Computed values

SnIn3Au2 in R3m, no. 160, As_Sn center, 1 of 4 replaced by PBEsol -> substitution energy 0.7 eV
SnTiSe4 in P21/m, no. 11, nanosheet, number of layers: 2 by LDA -> ionization energy 5.7 eV
ZnMgO2 in P3m1, no. 156 by PBE -> lattice constant a 3.300 Å, lattice constant c 5.209 Å
TiO2(B) in C2/m, (001) surface, 6.3 Å film by PBEsol (remark: doubtful: it includes the strain energy of another functional's geometry) -> surface energy 0.6 J/m2; vs lab value: TiO2 (rutile, P42/mnm): mean surface energy = 2.2 J/m² (anhydrous surface)
SnHfS4(100) surface in P21, no. 4, 6.2 Å thick film by RPBE -> electron affinity 4.9 eV
NiCo3Si8 in Pmmm, no. 47, Fe_Co center (site 2 of 2), 1 of 6 replaced by PBE (remark: doubtful: it includes the strain energy of another functional's geometry) -> substitution energy 0.5 eV
Sn2Hf2Se3S5 in Cm, no. 8, nanosheet, number of layers: 2 by HSEsol -> computed band gap 0.4 eV
CoFe4(0001) surface in R-3m, no. 166, 12.3 Å thick film by SevenNet-l3i5 (machine-learned potential) -> surface energy 2.3 J/m2
CoTi(110) surface in Pm-3m, no. 221, 6.2 Å thick film by r2SCAN (remark: doubtful: it includes the strain energy of another functional's geometry) -> surface energy 2.2 J/m2
Ti3ZrN4 in C2/m, no. 12 by PBE -> formation energy -1.7 eV/atom
AgPd3(100) surface in I4/mmm, no. 139, 7.8 Å thick film by PBEsol -> work function 5.1 eV
Al4ZrBaSi2Ge2 in P2/m, no. 10 by PBE -> density 4.147 g/cm³, mean distance to the nearest neighbour 2.601 Å, lattice constant a 6.974 Å, lattice constant b 4.211 Å, lattice constant c 7.334 Å, β of the conventional cell 90.37 °
TaP(11-20) surface in P-6m2, no. 187, 8.2 Å thick film by r2SCAN (remark: doubtful) -> density of states within about 0.2 eV of the Fermi level 0.389 states/eV per atom
Bi, film with its surfaces parallel to the (11-20) planes, with a thickness of about 14 Å by r2SCAN -> density of states within about 0.2 eV of the Fermi level 0.216 states/eV per atom
IrCoW6 in Pm-3, no. 200 by PBE -> density 18.26 g/cm³, mean distance to the nearest neighbour 2.548 Å, lattice constant a 4.976 Å, mean distance from W to its 14 nearest neighbours 2.891 Å
SnZrSe4 in P2/m, no. 10 by r2SCAN -> density of states within about 0.2 eV of the Fermi level 0.168 states/eV per atom
AlIrCu in Pmmm, no. 47, V_Al^0 center, supercell of 24 atoms by PBEsol -> density of states within about 0.4 eV of the Fermi level 0.428 states/eV per atom
half-Heusler PdScSb(110) surface in F-43m, no. 216, 8.9 Å thick film by SevenNet-0 (machine-learned potential) -> surface energy 0.9 J/m2
1T-TiSSe in P3m1, no. 156 by LDA -> volume 19 Å³/atom
HfScSi(11-20) surface in P63/mmc, no. 194, 9.3 Å thick film by PBEsol -> density of states within about 0.2 eV of the Fermi level 1.167 states/eV per atom
ZnCdTe2(010) surface in Cm, no. 8, 8.8 Å thick film by PBE -> ionization energy 5.2 eV
Ge3Si3N8 in P-6, no. 174 by HSE06 -> computed widest gap near the Fermi level 4.553 eV, computed gap between filled and empty levels 4.553 eV
rock-salt ZrN in Fm-3m, Hf substituting for Zr, 1 in 16 by r2SCAN -> density of states within about 0.4 eV of the Fermi level 0.309 states/eV per atom
Pt2GeSi in Pmn21, no. 31 by PBE (remark: doubtful: it includes the strain energy of another functional's geometry) -> formation energy -0.5 eV/atom